formula	symmetry	method	remark	top zone-centre optical mode [1/cm]
TiWAl2	Pmmm	PET-OMat-S (machine-learned potential)	without LO-TO splitting	352
PdPtGe	Amm2	PET-MAD-S 1.6 (machine-learned potential)	without LO-TO splitting	236